DFT results

Crystal	Space group	System	Theory	Remark	Result
Rb3AuBr2	I4/mmm	sodium replacing rubidium (Na(Rb)) (next to 4 Au and 2 Br), on 1 of 15 sublattice sites	r2SCAN+D3(BJ)	-	theoretical largest energy gap near the Fermi level 3.056 eV; theoretical occupied-unoccupied gap 3.056 eV
CdVO3	Pnma	neutral oxygen vacancy (Vac(O)) (1-fold site), 40-site supercell	PBEsol	doubtful	theoretical largest energy gap near the Fermi level 0.504 eV
ZrSe2Br2	C2/m	-	HSE06+D3	-	theoretical largest energy gap near the Fermi level 2.051 eV; theoretical occupied-unoccupied gap 2.051 eV
SnGe4O9	C2	neutral interstitial germanium (Ge(i)), 28-site supercell	PBE0	doubtful	theoretical largest energy gap near the Fermi level 2.080 eV